Simulation summary

1. isolated Mg⁰–Ir⁰ atom pair, lowest state found, referenced to the free atoms: scalar-relativistic MP2 (remark: not checked against measurements; lacks spin-orbit coupling, which matters here; less sure, as one determinant describes the pair poorly) interatomic potential at 1.8 Å 1.787 eV
2. freestanding (011)-oriented monoclinic HfO2 (P21/c) thin film with a thickness of 8 cation layers, adsorbate density 3 H2O/37 Å² on each face: r2SCAN+rVV10 (remark: not checked against measurements) surface stress σs parallel to the 5.09 Å side of the cell (+ tensile, − compressive) 0.19 N/m, surface stress in the in-plane direction orthogonal to the 5.09 Å edge of the surface cell (positive values tensile) -0.11 N/m, absolute shear surface stress along the 5.09 Å lattice vector 0.27 N/m
3. S substituting for Al at the coincidence interface of NiAl(110) with Ta-terminated WC-type TaN(0001), Al replaced by a solute atom 0.8 Å from the interface, coverage one solute per 1.51 nm², 13 and 20 surface cells matched, relative rotation 16.1°, TaN strained 1.5% and -0.6%: r2SCAN (remark: not checked against measurements; an idealized interface, with no sites tried inside the TaN) segregation energy from substitutional solution in the NiAl bulk (negative when the solute is bound) -1.80 eV
4. free-standing ZrO2 slab (parent phase: polar orthorhombic Pca21, orientation: (011), cation layers: 4), polarization along c, 1 F⁻ adsorbed on the positive surface and 1 O replaced by F on the negative surface per 38 Å² cell: r2SCAN+rVV10 (remark: not checked against measurements) surface stress σs parallel to the 5.27 Å side of the cell (+ tensile, − compressive) -0.66 N/m, surface stress in the in-plane direction orthogonal to the 5.27 Å edge of the surface cell (positive values tensile) 3.30 N/m, absolute shear surface stress along the 5.27 Å lattice vector 0.05 N/m
5. amorphous form of InGaZnO4, O atom (neighbours Ga at 1.85 Å (which has 4 O), Zn at 2.07 Å (4 O), In at 2.12 Å (4 O), Zn at 2.38 Å (5 O); 2.14 Å from the defect) at an O vacancy (charge +1; the missing O was bonded to 2 In, 1 Ga and 1 Zn; nearest metals In at 2.1 Å, In at 2.2 Å, Ga at 2.4 Å, Zn at 2.5 Å and In at 3.2 Å): r2SCAN (remark: a learned potential made the glass; this form is never the stable one in HSE06) Ns↑ − Ns↓ in the atom's PAW sphere 0.007 electrons, atomic p spin population (PAW sphere) 0.064 electrons
6. EtOH/Mo(110) (clean surface), adsorbed without dissociation, 0.89/nm²: rev-vdW-DF2 (remark: the same calculation in r2SCAN+rVV10 missed its lab check) ΔE_ads (negative means binding) -0.93 eV
7. α-cristobalite SiO2(101) with 4.9 single Si-OH groups per nm², reaction Mg-O-H* + Hf(NMe2)4 → Mg-O-Hf(NMe2)3* + HNMe2 (next cycle's ligand exchange; following O-H* + MgCp2 → O-Mg(C5H5)* + CpH and then O-Mg(C5H5)* + H2O → O-Mg(OH)* + CpH; the grafted Mg is bonded to two O and one OH of the surface), 1.63 nm² simulation cell: r2SCAN+rVV10 (remark: the reference surface relaxed to a lower form) zero-point energy correction to the transition-state energy relative to the separated reactants -0.14 eV, ΔZPE of reaction (separated reactants → separated products) -0.04 eV
8. diamond-structure Si (Fd-3m) in which Te replaces 1.56% of the atoms (N_Te = 7.7×10²⁰ cm⁻³), neutral dopants arranged periodically, fixed undoped r2SCAN cell, without spin-orbit interaction: r2SCAN (remark: the same calculation in HSE06 missed its lab check) calculated ΔEg (undoped host, same electron density, jellium background) -0.016 eV, electron optical mass in the jellium-doped pure host at equal carrier density 0.368 m_e, unscreened free-carrier plasma energy of the undoped crystal with as many electrons and a uniform neutralising background 2.41 eV
9. Co at the Σ11 (113)[1-10] symmetric tilt grain boundary in fcc Ir, substituting for Ir, 1.17 solute atoms per nm²: r2SCAN + Landauer transport (remark: this method missed its lab check on pure metals' clean boundaries; what a magnetic solute adds depends strongly on the functional; may not be converged) solute contribution to the specific grain boundary resistance 0.044 fΩ m², ASR (area-specific resistance) 0.328 fΩ m², average reflection probability R 40.1 %, Landauer conductance per unit area 1.221 ×10¹⁵ S/m²
10. the reaction O2* → 2 O* on Ru(0001) precovered with 1.9 (Cp) per nm², 1.59 nm² cell: harmonic transition-state theory on r2SCAN+rVV10//rev-vdW-DF2 (remark: the same calculation in rev-vdW-DF2 missed its lab check on clean surfaces' barriers; an adsorbed state may be short-lived; the saddle is mainly another motion than the bond's breaking) log₁₀ of the forward rate constant kf (s⁻¹) at 200 °C 10.3, log₁₀ of the forward rate constant kf (s⁻¹) at 300 °C 10.7, log₁₀ of the forward rate constant kf (s⁻¹) at 400 °C 11.0
11. beta-Si3N4 (space group P63/m), Pt on Si's site, net spin 1 μB at charge -1 and 0 μB at charge -2: HSE06 (remark: the spin is unsure; such values missed their lab check) full width at half maximum of the emission band at 0 K for electron capture at charge -1 0.46 eV, FWHM at 0 K of the luminescence from hole capture by a centre of charge -2 0.49 eV
12. isolated P⁰–Cr⁰ atom pair, for the lowest-energy unrestricted determinant found: scalar-relativistic r2SCAN S² expectation value at an internuclear distance of 0.5 Å 0.76, S² expectation value at an internuclear distance of 0.6 Å 1.02, S² expectation value at an internuclear distance of 0.7 Å 1.46, S² expectation value at an internuclear distance of 0.8 Å 3.76, S² expectation value at an internuclear distance of 0.9 Å 3.76, S² expectation value at an internuclear distance of 1 Å 0.78
13. zinc-blende Ge0.5Si0.5 (space group F-43m, No. 216), point defect Fe(Ge), ordered structure, charge state -1, 1 unpaired electron, free-carrier scattering neglected, defect concentration 1 × 10²⁰ cm⁻³: r2SCAN + T-matrix and Boltzmann transport (remark: this method missed its lab check on dopants that give free carriers; leaves out scattering by the defect's spin or reorientation; rough, as its electronic state depends on the k-points; the real, disordered material conducts heat much less well) average mass-only phonon-defect scattering rate at 0.5 THz 0.00052 ns⁻¹, average mass-only phonon-defect scattering rate at 1 THz 0.0087 ns⁻¹, average mass-only phonon-defect scattering rate at 1.5 THz 0.049 ns⁻¹, average mass-only phonon-defect scattering rate at 2 THz 0.20 ns⁻¹, average mass-only phonon-defect scattering rate at 3 THz 2.6 ns⁻¹, average mass-only phonon-defect scattering rate at 4 THz 6.7 ns⁻¹
14. Al substituting for Zr paired with an O vacancy at the 180° domain wall on (100) in polar orthorhombic (Pca2₁) ZrO2, no sign change of the tetragonal X2⁻ mode, polar layers in register, net charge +1, defect at fractional positions (0, 0, 0) and (0.25, -0.25, 0.25) of the nonpolar parent, O site with CN = 3, wall area 51 Å² per defect, wall migration by the shift-inside path (O stays in its cation tetrahedron): r2SCAN+rVV10 (remark: not checked against measurements; the defect partly reverses its neighbours; the wall slides freely from some places; the fixed cell favours places midway through a step; depends on the cell's width; only estimated from the clean wall's barrier; uncorrected for its images' field, which can attract the wall) overall barrier to wall passage through the defect, lower-barrier direction 0.392 eV, overall DW propagation barrier across the defect site (harder direction) 0.676 eV
15. 2H-MoSe2, point defect Ti(Mo), dopant-favourable growth limit, (Δμ_Ti, Δμ_Mo) = (-3.93, -2.27) eV with respect to the elements: r2SCAN+rVV10 with HSE06 band edges (remark: a lower state may be missing; the defect may not keep this charge in a larger cell; not checked against measurements) defect formation energy ΔHD,q (q = +1, EF = EV) 1.38 eV
16. OH-terminated a-MoO3 (4.1 OH/nm²) as a model for molybdenum native oxide, reaction O-[C6H11]* + HfCl4 → O-HfCl3* + [C6H11]Cl at a full inhibitor layer of 3-hexyne (bound by hexyne + H* → C6H11*; 2.7 per nm²), supercell area 1.46 nm², p_gas = 10 Pa: transition-state theory on HSE06-D3(BJ)//r2SCAN+rVV10 (remark: not checked against measurements; from a constrained structure, not a true saddle; its electronic state is in doubt; one patch of a glass that a learned potential made; other bonds change too; with estimated vibrations) base-10 logarithm of the per-site net rate in s⁻¹ at 150 °C, assuming no competing reactions 4.2, base-10 logarithm of the per-site net rate in s⁻¹ at 250 °C, assuming no competing reactions 4.1, base-10 logarithm of the per-site net rate in s⁻¹ at 350 °C, assuming no competing reactions 4.0